DFT results

Crystal; Symmetry; System; Functional; Remark; Highest optical phonon frequency at Γ [cm⁻¹]
SnPtS₄; P-3m1, #164; -; LDA; without LO-TO splitting; 349
half-Heusler HfNiSn; -; -4.5% uniaxial deformation along [111]; PBE; without LO-TO splitting; 251
Bi2TeSe; P3m1; -; SevenNet-0+D3(BJ) (machine-learned potential); without LO-TO splitting; 153
Sb₂CO₅; Imm2, #44; -; SevenNet-0+D3(BJ) (machine-learned potential); without LO-TO splitting; 1460
Al₆P₅As; C222, #21; -; GFN1-xTB (tight binding); without LO-TO splitting; 403
NaCdP; P6₃mc, #186; -; PET-OMAD-S (machine-learned potential); without LO-TO splitting; 271
pyrite-type CdS₂; -; -; PBEsol; without LO-TO splitting; 482
zinc-blende MgSe; F-43m; -; r2SCAN+D4; without LO-TO splitting; 277